Relaxed structures from a DFT study of C on O's site next to C on O's site in Ga2O3 (C2/m); on the O site with 3 Ga at a mean 1.91 Å and the O site with 3 Ga at a mean 1.91 Å

They can include metastable forms, forms that only their symmetry keeps from distorting, and reference structures, such as a clean host or a free molecule. Many lattices were held, and may come from another functional. Learned potentials proposed many of the starting structures, and made any amorphous part.

A supercell with the defect (2 C, 68 Ga and 100 O atoms, charge +1, net moment 1 μB), relaxed in HSE06:
170
Lattice="-3.3507 -4.5598 -11.2842 -1.3888 -12.1593 5.641 -10.8679 6.0797 -5.6454" pbc="T T T"
Ga -13.536 -1.498 -15.264
Ga -13.543 1.522 -15.273
O -13.067 -4.549 -13.502
O -13.067 -1.515 -13.496
O -13.057 1.523 -13.505
Ga -10.178 -3.043 -12.96
Ga -10.181 -0.012 -12.957
O -9.19 -4.561 -12.695
O -9.191 -1.528 -12.666
Ga -13.414 -6.069 -12.336
Ga -13.394 -3.036 -12.338
Ga -13.378 0.012 -12.335
O -11.513 -6.074 -11.663
O -5.382 -4.554 -11.68
O -11.51 -3.045 -11.655
O -11.51 -0.012 -11.653
O -7.467 -6.042 -11.102
O -13.568 -7.596 -10.936
O -13.569 -4.563 -10.934
O -7.442 -3.031 -10.944
O -13.565 -1.533 -10.927
Ga -11.7 -7.62 -10.254
Ga -5.599 -5.983 -10.271
Ga -11.684 -4.572 -10.252
Ga -5.539 -2.978 -10.268
Ga -11.664 -1.539 -10.254
Ga -11.689 -10.65 -10.239
Ga -11.665 1.518 -10.247
O -9.796 -7.647 -9.992
O -3.7 -6.079 -9.871
O -9.766 -4.573 -9.918
O -9.754 -1.544 -9.901
O -9.765 1.507 -9.906
Ga -8.812 -6.112 -9.81
Ga -8.779 -9.139 -9.609
Ga -8.752 -3.063 -9.619
Ga -8.777 -0.015 -9.633
O -12.035 -12.166 -9.084
O -12.022 -9.131 -9.085
O -12.011 -6.093 -9.094
O -5.872 -4.44 -9.109
O -12.012 -3.059 -9.088
O -5.899 -1.485 -9.084
O -12.014 -0.017 -9.103
O -11.998 3.034 -9.076
C -6.52 -7.045 -8.667
C -7.691 -6.641 -8.276
O -8.311 -12.203 -7.86
O -8.337 0.009 -7.853
O -8.339 -9.246 -7.835
O -8.325 -3.07 -7.827
Ga -11.53 -0.033 -7.352
Ga -5.458 -10.625 -7.325
Ga -11.536 -9.13 -7.316
Ga -11.543 -6.11 -7.325
Ga -5.432 -4.549 -7.335
Ga -11.542 -3.073 -7.323
Ga -5.427 -1.516 -7.316
Ga -11.567 3.034 -7.297
O -10.512 -7.608 -7.073
Ga -5.399 -7.576 -7.134
O -10.507 -4.601 -7.076
O -4.457 -12.143 -7.043
O -10.583 -10.663 -7.008
O -4.445 -9.115 -7.026
O -4.414 -6.041 -6.952
O -4.441 -3.033 -7.014
O -10.559 -1.55 -7.021
O -10.601 1.504 -6.985
O -10.591 4.554 -6.999
Ga -8.673 -13.705 -6.702
Ga -8.672 -10.709 -6.676
Ga -8.612 -7.704 -6.673
Ga -2.521 -3.038 -6.705
Ga -8.652 -1.492 -6.702
Ga -8.676 1.527 -6.687
Ga -8.694 -4.435 -6.514
O -6.771 -13.678 -6.018
O -6.768 -10.656 -6
O -12.878 -9.117 -6.018
O -12.873 -6.084 -6.03
O -6.795 -4.583 -6.043
O -12.879 -3.062 -6.024
O -6.778 -1.522 -6.018
O -6.785 1.519 -6.009
O -6.744 -7.646 -5.842
O -8.826 -6.064 -5.36
O -8.828 -12.169 -5.285
O -8.828 -9.134 -5.265
O -2.676 -4.547 -5.274
O -2.677 -1.521 -5.304
O -8.849 0.013 -5.281
O -8.855 3.036 -5.275
O -8.832 -3.003 -5.236
Ga -6.927 -12.142 -4.602
Ga -13.053 -7.611 -4.609
Ga -6.927 -6.104 -4.559
Ga -6.911 -3.024 -4.58
Ga -6.944 0.011 -4.602
Ga -6.953 3.038 -4.594
Ga -6.942 -9.125 -4.532
O -5.017 -15.184 -4.295
O -5.019 -12.16 -4.277
O -11.137 -7.603 -4.305
O -11.127 -4.553 -4.32
O -5.018 -3.052 -4.289
O -11.169 -1.498 -4.284
O -5.029 -0.005 -4.291
O -5.021 -9.126 -4.249
O -5.017 -6.086 -4.24
O -11.221 1.553 -4.229
Ga -4.03 -13.676 -3.987
Ga -4.033 -10.645 -3.984
Ga -10.173 -9.129 -3.978
Ga -4.024 -7.612 -3.977
Ga -10.161 -6.083 -4.008
Ga -4.02 -4.566 -3.989
Ga -10.198 -3.015 -3.954
Ga -4.03 -1.523 -4.032
Ga -10.186 0.025 -3.982
O -7.286 -4.563 -3.456
O -7.285 -1.513 -3.454
O -7.287 -10.643 -3.42
O -7.331 -7.592 -3.381
O -7.294 1.52 -3.445
O -3.53 -1.536 -2.279
O -3.565 -13.681 -2.219
O -3.566 -10.648 -2.214
O -9.739 -9.122 -2.201
O -3.576 -7.615 -2.206
O -9.729 -6.082 -2.229
O -3.574 -4.565 -2.203
O -9.714 -3.031 -2.202
O -3.573 1.515 -2.239
Ga -6.84 -4.562 -1.67
Ga -6.836 -1.516 -1.683
Ga -6.819 -10.645 -1.649
Ga -6.83 -7.606 -1.628
O -5.825 -12.16 -1.374
O -5.831 -9.123 -1.369
O -5.843 -6.076 -1.37
O -11.962 -4.555 -1.399
O -5.843 -3.042 -1.42
Ga -3.907 -12.166 -1.066
Ga -3.917 -9.139 -1.058
Ga -10.063 -7.596 -1.055
Ga -3.949 -6.104 -1.08
Ga -10.062 -4.566 -1.058
Ga -3.933 -3.024 -1.101
Ga -3.918 -0.003 -1.128
O -8.183 -7.607 -0.355
O -2.028 -6.126 -0.424
O -8.185 -4.581 -0.385
O -2.034 -3.064 -0.299
O -4.075 -10.646 0.349
O -4.082 -7.605 0.358
O -10.239 -6.091 0.354
O -4.065 -4.545 0.383
Ga -2.165 -4.693 0.853
Ga -2.184 -10.655 1.027
Ga -2.208 -7.636 1.043
O -6.424 -9.127 1.355
O -6.419 -6.095 1.354
Ga -5.43 -10.642 1.63
Ga -5.434 -7.612 1.657
O -2.51 -12.166 2.182
O -2.523 -9.137 2.193
O -2.534 -6.058 2.167
Ga -2.075 -12.158 3.959
Ga -2.082 -9.113 3.973
